Simulation summary

* amorphous In-Ga mixed oxide with a molar In-to-Ga ratio of 3:1, O atom (bonded to 3 In and 1 Ga; 3.02 Å from the defect) at an O vacancy holding one H (charge -1; as H on metal; the missing O was bonded to 3 In and 1 Ga; nearest metals In at 2.1 Å, In at 2.2 Å, Ga at 2.5 Å, In at 2.7 Å and In at 3.6 Å): r²SCAN (remark: not checked against measurements; a learned potential made the glass; it may ionize in a larger cell; metals trap two of the electrons, and in HSE06 such forms are almost never as stable as charge +1; without the cell's charged background, about 0.2 eV higher per unit of positive charge; with the core hole its sign may differ) initial-state O 1s binding energy relative to the average for oxygen in the defect-free film 0.48 eV, initial-state O 1s core-level binding energy shift relative to the same atom in the defect-free structure -0.09 eV
* amorphous indium gallium zinc oxide with an atomic ratio of In:Ga:Zn = 2:1:3, O atom (bonded to 1 In, 1 Ga and 1 Zn; 2.93 Å from the defect) at interstitial H (charge -1; as H on metal; nearest metals Zn at 1.6 Å, Zn at 1.7 Å, Ga at 2.5 Å, Zn at 2.5 Å and Ga at 3.0 Å): r²SCAN (remark: not checked against measurements; a learned potential made the glass; usually not the lowest form at this charge; without the cell's charged background, about 0.2 eV higher per unit of positive charge; with the core hole its sign may differ) initial-state O 1s binding energy relative to the average for oxygen in the defect-free film -0.17 eV, initial-state O 1s core-level binding energy shift relative to the same atom in the defect-free structure 0.01 eV
* amorphous Ga-Zn mixed oxide with a molar Ga-to-Zn ratio of 1:2, O atom (bonded to 1 Ga and 3 Zn; 3.97 Å from the defect) at interstitial H (charge +1; as a hydroxyl; nearest metals Zn at 2.3 Å, Zn at 2.5 Å, Ga at 2.6 Å, Zn at 2.8 Å and Ga at 2.9 Å): r²SCAN (remark: not checked against measurements; a learned potential made the glass; includes a lasting rearrangement of the glass; without the cell's charged background, about 0.2 eV higher per unit of positive charge; with the core hole its sign may differ) initial-state O 1s binding energy relative to the average for oxygen in the defect-free film 0.46 eV, initial-state O 1s core-level binding energy shift relative to the same atom in the defect-free structure 0.37 eV
* amorphous In-Ga oxide (In:Ga = 1:1), O atom (bonded to 3 In and 1 Ga; 2.72 Å from the defect) at an O vacancy holding two H (charge +2; as one H on metal and a hydroxyl; the missing O was bonded to 3 Ga; nearest metals Ga at 1.9 Å, Ga at 2.0 Å, Ga at 2.4 Å, In at 3.3 Å and Ga at 3.3 Å): r²SCAN (remark: not checked against measurements; a learned potential made the glass; without the cell's charged background, about 0.2 eV higher per unit of positive charge; with the core hole its sign may differ) initial-state O 1s binding energy relative to the average for oxygen in the defect-free film 0.21 eV, initial-state O 1s core-level binding energy shift relative to the same atom in the defect-free structure 0.17 eV
* amorphous Ga$_2$O$_3$, O atom (bonded to 4 Ga; to 3 Ga without the defect; 2.73 Å from the defect) at an O vacancy (charge 0; the missing O was bonded to 3 Ga; nearest metals Ga at 2.1 Å, Ga at 2.1 Å, Ga at 2.3 Å, Ga at 3.0 Å and Ga at 3.2 Å): r²SCAN (remark: not checked against measurements; a learned potential made the glass; with the core hole its sign may differ) initial-state O 1s binding energy relative to the average for oxygen in the defect-free film 0.10 eV, initial-state O 1s core-level binding energy shift relative to the same atom in the defect-free structure 0.27 eV
* amorphous indium gallium zinc oxide with an atomic ratio of In:Ga:Zn = 2:3:1, O atom (neighbours Ga at 1.86 Å (which has 4 O), Ga at 1.87 Å (4 O), In at 2.20 Å (6 O)), defect-free, melt-quenched sample 6: r²SCAN (remark: not checked against measurements; a learned potential made the glass) initial-state O 1s binding energy relative to the average for oxygen in the defect-free film 0.46 eV
* amorphous Ga-Zn mixed oxide with a molar Ga-to-Zn ratio of 2:1, O atom (bonded to 2 Ga and 1 Zn; 3.00 Å from the defect) at an O vacancy (charge 0; the missing O was bonded to 2 Ga and 1 Zn; nearest metals Ga at 1.5 Å, Ga at 1.5 Å, Zn at 2.3 Å, Ga at 2.9 Å and Ga at 3.3 Å): r²SCAN (remark: not checked against measurements; a learned potential made the glass; with the core hole its sign may differ) initial-state O 1s binding energy relative to the average for oxygen in the defect-free film 0.15 eV, initial-state O 1s core-level binding energy shift relative to the same atom in the defect-free structure 0.11 eV
* amorphous In-Zn mixed oxide with a molar In-to-Zn ratio of 2:1, O atom (bonded to 3 In and 1 Zn; 3.91 Å from the defect) at an O vacancy (charge +2; the missing O was bonded to 2 In and 1 Zn; nearest metals In at 2.1 Å, Zn at 2.4 Å, In at 3.0 Å, Zn at 3.0 Å and In at 3.2 Å): r²SCAN (remark: not checked against measurements; a learned potential made the glass; includes a lasting rearrangement of the glass; without the cell's charged background, about 0.2 eV higher per unit of positive charge; with the core hole its sign may differ) initial-state O 1s binding energy relative to the average for oxygen in the defect-free film -0.08 eV, initial-state O 1s core-level binding energy shift relative to the same atom in the defect-free structure 0.18 eV
* amorphous In-Zn oxide (In:Zn = 5:1), O atom (bonded to 4 In; 2.71 Å from the defect) at an O vacancy holding two H (charge 0; as two H on metals; the missing O was bonded to 3 In; nearest metals In at 1.8 Å, In at 2.3 Å, In at 2.4 Å, In at 3.1 Å and In at 3.3 Å): r²SCAN (remark: not checked against measurements; a learned potential made the glass; with the core hole its sign may differ) initial-state O 1s binding energy relative to the average for oxygen in the defect-free film -0.04 eV, initial-state O 1s core-level binding energy shift relative to the same atom in the defect-free structure -0.04 eV
* amorphous Ga-Zn oxide (Ga:Zn = 1:1), O atom (bonded to 1 Ga and 2 Zn; 1.68 Å from the defect) at an O vacancy (charge +2; the missing O was bonded to 2 Ga and 1 Zn; nearest metals Zn at 1.5 Å, Ga at 2.1 Å, Ga at 2.9 Å, Zn at 3.1 Å and Ga at 3.3 Å): r²SCAN (remark: not checked against measurements; a learned potential made the glass; includes a lasting rearrangement of the glass; without the cell's charged background, about 0.2 eV higher per unit of positive charge; with the core hole its sign may differ) initial-state O 1s binding energy relative to the average for oxygen in the defect-free film -0.13 eV, initial-state O 1s core-level binding energy shift relative to the same atom in the defect-free structure 0.52 eV
* amorphous indium gallium zinc oxide with an atomic ratio of In:Ga:Zn = 1:3:6, O atom (bonded to 1 In, 1 Ga and 2 Zn; 3.32 Å from the defect) at an O vacancy (charge 0; the missing O was bonded to 1 Ga and 3 Zn; nearest metals Zn at 1.4 Å, Ga at 1.6 Å, Zn at 2.4 Å, Zn at 2.6 Å and Zn at 3.3 Å): r²SCAN (remark: not checked against measurements; a learned potential made the glass; includes a lasting rearrangement of the glass; with the core hole its sign may differ) initial-state O 1s binding energy relative to the average for oxygen in the defect-free film 0.43 eV, initial-state O 1s core-level binding energy shift relative to the same atom in the defect-free structure -0.14 eV